Calculated properties

* (10-10) hexagonal Hf6PtTe2 surface (P-62m), 19.8 Å film: rMS-RPBEl density of states N(E) averaged over approximately EF ± 0.2 eV 0.752 states/eV per atom
* rhombohedral In5Ga3As8 (R3), point defect Si_Ga, 1 in 6: BEEF-vdW (remark: doubtful: it includes the strain energy of another functional's geometry) substitutional energy 0.99 eV
* ZrAg2 (I4/mmm), (100) surface, 3.5 Å film: r²SCAN+SOC work function Φ 4.04 eV
* SrAcFeO4 (I4mm), neutral H interstitial, 35-atom cell: HSE12 total magnetic moment per cell 24 μ_B, maximum site-projected spin moment 4.133 μ_B
* Mo3WPt4 (Fmm2): BLYP (remark: doubtful: it includes the strain energy of another functional's geometry) ΔE_mix vs. Pmma MoPt and Pmma WPt -1.595 meV atom⁻¹
* (001) tetragonal KTlCl4 surface (I4_1/a), 15.1 Å film: HSE06 hybrid DFT electron affinity 4.68 eV
* SnPtS2Se2 (C2), Sb substituting for Sn, 1 in 4: r²SCAN+rVV10 calculated energy gap between occupied and unoccupied states 0.000 eV
* BeCd2ZnTe4 (Cm): MACE-MPA-0 (machine-learned potential) cell volume per atom 31.3 Å³/atom
* monoclinic W3MoS8 (Pm), nanosheet, 1 layer: r²SCAN+D3(BJ) energy of cleavage 0.45 J/m²
* monoclinic PdHF6 (C2/m), point defect V_F[0] (2-fold site), 32-atom cell, from the pure elements: HSE06+D3(BJ) (remark: doubtful: it includes the strain energy of another functional's geometry) formation enthalpy 1.41 eV
* Zr3SSe3Te2 (P3m1), Sc substituting for Zr (site 3 of 3), 1 in 12: r²SCAN+rVV10+SOC (remark: doubtful: it includes the strain energy of another functional's geometry) substitutional energy -0.17 eV
* (100) tetragonal TaGa2Al surface (I4/mmm), 15.2 Å film: r²SCAN+SOC work function Φ 4.31 eV
* orthorhombic LaOs2B2 (Fddd), point defect Xe_i[0], 30-atom cell, from the pure elements: SG4 (remark: doubtful: it includes the strain energy of another functional's geometry) formation enthalpy 8.85 eV
* orthorhombic CuAgIn2Sn2Se8 (Imm2): HSE06 hybrid DFT enthalpy of formation -0.47 eV per atom
* monoclinic Mo2STe3 (Pm): r²SCAN+rVV10 cell volume per atom 24.3 Å³/atom
* triclinic Na3Cu3P2Se4S4 (P1): PET-OMat-S+D3(BJ) (machine-learned potential) arithmetic mean of the Voigt and Reuss shear moduli 11.70 GPa, Hill Young's modulus EH 32.01 GPa, highest Gamma-point phonon wavenumber of the calculated cell 514.4 cm^-1, ΔE_mix vs. P1 Na3Cu3P2S8 and P1 Na3Cu3P2Se8 1.721 meV atom⁻¹, Poisson's ratio (Voigt–Reuss–Hill average) 0.368, longitudinal sound velocity vl (polycrystalline) 3.858 km s⁻¹
* Ga5AlPSb5 (P1), neutral Al-on-Sb antisite (site 2 of 5), 24-atom cell: r2SCAN meta-GGA calculated energy gap between occupied and unoccupied states 0.000 eV
* Hf2TaSe6, nanosheet: optB86b-vdW work function Φ 5.12 eV
* LaY2Lu3O9 (Cm), neutral O vacancy (next to 2 La and 2 Lu), 30-atom cell: DD-r²SCANH calculated largest energy gap near the Fermi level 3.669 eV, calculated energy gap between occupied and unoccupied states 2.103 eV
* hexagonal Ag2V3S6Te (P-62m), point defect N_S (4-fold site), 5.56% N: AM05 density of states N(E) averaged over approximately EF ± 0.4 eV 0.420 states/eV per atom
* Ag3AsSe4 (Pmn21), (100) surface, 8.0 Å film: DFT (PBEsol) IP 5.02 eV
* (110) orthorhombic Fe4PdNi5 surface (Pmmm), 6.1 Å film: DFT-LDA work function Φ 5.03 eV
* tetragonal Cs5AuO2Se (P4/mmm), point defect Pb_Au, 1 in 4: r2SCAN meta-GGA total magnetic moment per cell 1 μ_B, maximum site-projected spin moment 0.053 μ_B
* orthorhombic CrCl2I (Cmcm): r²SCAN+rVV10 (remark: not the ground state) cell volume per atom 28.4 Å³/atom
* monoclinic Y2ZnMnO6 (C2/m), point defect O_i[0], 40-atom cell: HISS calculated largest energy gap near the Fermi level 2.772 eV, calculated energy gap between occupied and unoccupied states 2.772 eV, total magnetic moment per cell 14 μ_B, maximum site-projected spin moment 2.761 μ_B
* Ga4N3As (Cm), Pb substituting for Ga (next to 3 N), 1 in 16: MACE-MPA-0 (machine-learned potential) substitutional energy 2.25 eV
* RbAuC2 (P4/mmm): optB88-vdW (remark: doubtful: it includes the strain energy of another functional's geometry) enthalpy of formation 0.09 eV per atom
* hexagonal Zr3Ti3Ge2P (P-62m), point defect Nb_Ti, 1 in 9: r2SCAN meta-GGA length of lattice vector a 6.989 Å, lattice parameter c 3.744 Å, doped-site bond distance d_avg, averaged over the 12 nearest neighbours 2.912 Å, atomic volume change ΔΩ/Ω0 0.366 %
* HfSn2S6, Bi substituting for Sn in a sheet, 1 in 8: r2SCAN meta-GGA work function Φ 6.75 eV
* Ba5V5O14 (P-3m1): mBEEF (remark: doubtful: it includes the strain energy of another functional's geometry) enthalpy of formation -2.99 eV per atom
* ZrTi2SiO8 (Cmmm), (100) surface, 9.5 Å film: HSE06 hybrid DFT IP 7.87 eV
* tetragonal Ni3ZnAl2 (P4/mmm), point defect Pb_Al, 1 in 8: r²SCAN+SOC density of states N(E) averaged over approximately EF ± 0.4 eV 0.487 states/eV per atom